Calculated properties

* ordered Hf0.5Zr0.5O2 (#7), complex formed by a strontium-on-hafnium substitution and a silicon-on-hafnium substitution (SrHf–SiHf), polar orthorhombic phase, Hf and Zr in alternate (001) planes, charge -2, C1 symmetry: PBEsol at r2SCAN's lattice average Si–O bond length over 4 bonds to the defect Si 1.690 angstrom